Computed values

Hf₅In [#189] by GGA-PBEsol -> density 13.04 g/cm³, mean distance to the nearest neighbour 3.092 Å, lattice constant a 5.417 Å, lattice constant c 5.048 Å, mean distance from the Hf site to its 12 nearest neighbours 3.117 Å
AgPt [P4/nmm], 4 + 4 superlattice by r²SCAN -> density 15.57 g/cm³, mean distance to the nearest neighbour 2.794 Å, lattice constant a 2.810 Å, lattice constant c 16.37 Å, mean distance from Ag to its 12 nearest neighbours 2.873 Å, mean distance from Pt to its 12 nearest neighbours 2.804 Å